- baddeleyite-type hafnium(IV) oxide, C-on-O substitution next to a S-on-O substitution, net charge -2, O site (CN = 4) + O site (CN = 3), symmetry C1: RPBE at r²SCAN's lattice average C–Hf bond length over 4 bonds to the defect C 2.119 Å